We ran rev-vdW-DF2 on the reaction Al(acac)(CH3)2* → Al(acac)(CH3)* + CH3* on Ni(111) (acac: acetylacetonate) (remark: DFT didn't follow the whole path) and found that its d(Al–C) at the transition state for the bond being cleaved is 2.11 Å, its imaginary frequency of the transition state (magnitude, rigid slab) is 95 cm⁻¹, its net Bader charge of the adsorbate at the transition state is -0.42 e and its ZPE difference between transition state and initial state is -0.01 eV. When the reaction Al(C2H5)2(EtCp)* → Al(C2H5)(EtCp)* + C2H5* on Al/Ru-terminated RuAl(110) is calculated with rev-vdW-DF2, the d(Al–C) at the transition state for the bond being cleaved is 2.50 Å, the imaginary frequency of the transition state (magnitude, rigid slab) is 109 cm⁻¹, the net Bader charge of the adsorbate at the transition state is -0.26 e and the ZPE difference between transition state and initial state is 0.04 eV.